Computed values

## TaPtS4 [P2/m], at 0.5 GPa
optB88-vdW results
electronic DOS in a window of about ±0.2 eV centered on the Fermi energy: 0.560 states/eV per atom

## orthorhombic AuCuIrNi$_5$ [Immm, #71]
SOGGA results
electronic DOS in a window of about ±0.2 eV centered on the Fermi energy: 1.486 states/eV per atom
spin polarisation in the vicinity of the Fermi level: -29.55 %
maximum local spin moment: 0.312 μB